First-principles data

compound & symmetry & system & method & remark & calculated E$_{LUMO}$ − E$_{HOMO}$ [eV] \\
\hline
As4 In7 P2 Sb1 & Cm, monoclinic & lead substitutional on indium (site 7 of 7), 1 in 21 & hybrid DFT (HSE06) & - & 0.000 \\
Al2 As1 In2 Sb3 & P3m1, trigonal & neutral antimony on the indium site (next to 4 Sb), 32-atom cell & hybrid DFT (HSE06) & - & 0.000 \\
C1 Ge1 Si8 & Cm, monoclinic & aluminum substitutional on germanium, 1 in 4 & r2SCAN+SOC & - & 0.000 \\
epsilon-FeSi & P2$_1$3, cubic & tin substitutional on iron, 3.12% Sn & DFT (r2SCAN) & doubtful: the moment doesn't fit the electron count, so bands are partly filled on this k-mesh & 0.000 \\